Simulation summary

| formula | space group | experiment | theory | result |
|---|---|---|---|---|
| Sc2WB6 | R-3m | - | r²SCAN | volumetric mass density 6.75 g/cm³; ΔE vs. competing phases -104 meV/atom; cohesive energy of the solid 6.76 eV atom⁻¹; Fermi-level density of states 0.08 per eV per atom |
| SrW5Ge3 | Pmma | - | r²SCAN | volumetric mass density 11.96 g/cm³; ΔE vs. competing phases 97 meV/atom; cohesive energy of the solid 6.01 eV atom⁻¹; Fermi-level density of states 0.40 per eV per atom |
| Ga8Si | Pmna | - | r²SCAN | volumetric mass density 5.62 g/cm³; ΔE vs. competing phases 30 meV/atom; cohesive energy of the solid 3.01 eV atom⁻¹; Fermi-level density of states 0.14 per eV per atom |
| Be2TeSe | P-4m2 | - | r2SCAN+rVV10 | volumetric mass density 4.75 g/cm³; ΔE vs. competing phases 34 meV/atom; cohesive energy of the solid 3.91 eV atom⁻¹ |
| Hf12CrSn5C6 | P-62m | - | r²SCAN | volumetric mass density 11.45 g/cm³; ΔE vs. competing phases 31 meV/atom; cohesive energy of the solid 6.68 eV atom⁻¹; Fermi-level density of states 0.35 per eV per atom |
| FePtGe2 | Pmc21 | - | r²SCAN | volumetric mass density 10.89 g/cm³; ΔE vs. competing phases 78 meV/atom; cohesive energy of the solid 4.73 eV atom⁻¹; Fermi-level density of states 0.31 per eV per atom |
| Gd2SnO5 | Pbam | - | r2SCAN+rVV10 | volumetric mass density 8.81 g/cm³; ΔE vs. competing phases 29 meV/atom; cohesive energy of the solid 6.42 eV atom⁻¹ |
| Mn2Rh2Al | I4/mmm | - | r²SCAN | volumetric mass density 8.27 g/cm³; cohesive energy of the solid 4.88 eV atom⁻¹; Fermi-level density of states 0.265 per eV per atom |
| LiAl(CO3)2·10H2O | P-1 | - | r2SCAN+rVV10 | volumetric mass density 1.85 g/cm³; cohesive energy of the solid 4.15 eV atom⁻¹ |
| NaHgAs | I4/mmm | - | r2SCAN+rVV10 | volumetric mass density 4.95 g/cm³; ΔE vs. competing phases 83 meV/atom; cohesive energy of the solid 1.90 eV atom⁻¹ |
| SrMnGe | P4/mmm | - | r²SCAN | volumetric mass density 4.77 g/cm³; cohesive energy of the solid 3.45 eV atom⁻¹; Fermi-level density of states 0.184 per eV per atom |
| Ta2MoC2 | Immm | - | r²SCAN | volumetric mass density 12.95 g/cm³; ΔE vs. competing phases 77 meV/atom; cohesive energy of the solid 7.84 eV atom⁻¹; Fermi-level density of states 0.33 per eV per atom |
| ScAlTiO5 | Cmc21 | - | r²SCAN | volumetric mass density 3.68 g/cm³; ΔE vs. competing phases 34 meV/atom; cohesive energy of the solid 6.77 eV atom⁻¹ |
| K2MoCrAs2 | P-6 | - | r²SCAN | volumetric mass density 3.72 g/cm³; ΔE vs. competing phases 114 meV/atom; cohesive energy of the solid 3.10 eV atom⁻¹; Fermi-level density of states 0.15 per eV per atom |
| lithium perrhenate | F-43m | LiReO4 (phase not stated): density 4.61 g/cm³ | r²SCAN | volumetric mass density 2.27 g/cm³; ΔE vs. competing phases 27 meV/atom; cohesive energy of the solid 5.38 eV atom⁻¹ |
| Ir2SiO7 | I41/a | - | r2SCAN+rVV10 | volumetric mass density 6.48 g/cm³; ΔE vs. competing phases 184 meV/atom; cohesive energy of the solid 5.33 eV atom⁻¹ |
| AgAuCF6 | P1 | - | r2SCAN+rVV10 | volumetric mass density 5.39 g/cm³; ΔE vs. competing phases 120 meV/atom; cohesive energy of the solid 3.70 eV atom⁻¹ |
| CaNb4Pd2 | P42/mnm | - | r²SCAN | volumetric mass density 7.29 g/cm³; ΔE vs. competing phases 261 meV/atom; cohesive energy of the solid 5.20 eV atom⁻¹; Fermi-level density of states 0.50 per eV per atom |
| ScVN2 | I41/amd | - | r²SCAN | volumetric mass density 5.09 g/cm³; ΔE vs. competing phases 91 meV/atom; cohesive energy of the solid 6.25 eV atom⁻¹; Fermi-level density of states 0.17 per eV per atom |
| CoAlB4 | Cmmm | - | r²SCAN | volumetric mass density 4.39 g/cm³; ΔE vs. competing phases 217 meV/atom; cohesive energy of the solid 5.48 eV atom⁻¹; Fermi-level density of states 0.26 per eV per atom |
| GaMoO2 | P2/m | - | r²SCAN | volumetric mass density 6.72 g/cm³; ΔE vs. competing phases 166 meV/atom; cohesive energy of the solid 5.09 eV atom⁻¹ |
| CuCr4VS8 | P3m1 | - | r²SCAN | volumetric mass density 3.99 g/cm³; ΔE vs. competing phases 48 meV/atom; cohesive energy of the solid 4.27 eV atom⁻¹ |
| CoGa2O5 | P-1 | - | r2SCAN+U | volumetric mass density 5.48 g/cm³; ΔE vs. competing phases 88 meV/atom |
| Ru7B3 | P63mc | density 10.789 g/cm³ (X-ray) | r²SCAN | volumetric mass density 10.84 g/cm³; cohesive energy of the solid 6.41 eV atom⁻¹; Fermi-level density of states 0.812 per eV per atom |
| Th2ZrNbSb2 | P-4m2 | - | r²SCAN | volumetric mass density 9.40 g/cm³; cohesive energy of the solid 5.53 eV atom⁻¹; Fermi-level density of states 0.692 per eV per atom |
| Nb3MoN4 | P-6m2 | - | r²SCAN | volumetric mass density 8.39 g/cm³; ΔE vs. competing phases 25 meV/atom; cohesive energy of the solid 6.63 eV atom⁻¹; Fermi-level density of states 0.36 per eV per atom |
| FeCoAg2 | I4/mmm | - | r²SCAN | volumetric mass density 9.38 g/cm³; ΔE vs. competing phases 512 meV/atom; cohesive energy of the solid 3.38 eV atom⁻¹; Fermi-level density of states 0.45 per eV per atom |
| K8Ru4Nb3SbO24 | Pm-3m | - | r²SCAN | volumetric mass density 5.11 g/cm³; ΔE vs. competing phases 42 meV/atom; cohesive energy of the solid 4.99 eV atom⁻¹ |
| chromium(III) telluride | P63/mmc | Cr2Te3 (P-31c): density 7 g/cm³ | r2SCAN+rVV10 | volumetric mass density 6.42 g/cm³; cohesive energy of the solid 3.43 eV atom⁻¹; Fermi-level density of states 0.196 per eV per atom |
| NbTeF2 | Cmcm | - | r2SCAN+rVV10 | volumetric mass density 6.20 g/cm³; ΔE vs. competing phases 123 meV/atom; cohesive energy of the solid 4.89 eV atom⁻¹ |
| Ag3InGeO5 | P2/c | - | r²SCAN | volumetric mass density 7.27 g/cm³; ΔE vs. competing phases 43 meV/atom; cohesive energy of the solid 3.96 eV atom⁻¹; Fermi-level density of states 0.04 per eV per atom |
| Sc3MoN5 | C2/m | - | r²SCAN | volumetric mass density 4.51 g/cm³; ΔE vs. competing phases 89 meV/atom; cohesive energy of the solid 6.15 eV atom⁻¹ |